Simulation summary

crystal	symmetry	theory	energy offset between the first and second valence bands [eV]
cadmium tin phosphide chalcopyrite	-	r2SCAN+rVV10	0.05
Mg5Te4S	P3m1	r2SCAN+rVV10	0.00
C4H7N8NaO3	P-1	r2SCAN+rVV10	0.10
CuErPbSe3	#62	r2SCAN	0.00
ZrNaCsS3	#63	r2SCAN+rVV10	0.13
Pb2RbIO6	#14	r2SCAN	0.00
YAg2NaF6	#12	r2SCAN	0.00
delta-lithium aluminate	-	r2SCAN	0.00